DFT results

breakdown of MoO(OH)Cl2 already adsorbed on molybdenum (321) into MoOCl2* and OH* by optB88-vdW//rev-vdW-DF2 (remark: the same calculation in rev-vdW-DF2 missed its lab check; further bonds break past the saddle) -> activation energy from the adsorbed reactant 0.44 eV
SiH3(a) → SiH2(a) + H(a) on the Ru(0001) facet by optB88-vdW//rev-vdW-DF2 (remark: the same calculation in rev-vdW-DF2 missed its lab check) -> activation energy from the adsorbed reactant 0.01 eV
H-elimination step cyclo[C(CHCH3)CHCHCHCH]* → cyclo[C(CHCH2)CHCHCHCH]* + H* on an Rh(111) slab by rev-vdW-DF2 (remark: this method missed its lab check) -> activation energy from the adsorbed reactant 0.60 eV, transition-state energy relative to the gas-phase reactant -3.04 eV
CH2CHCH2(a) → CH2CHCH(a) + H(a) on the Ir(211) facet by RPBE//rev-vdW-DF2 -> activation energy from the adsorbed reactant 0.72 eV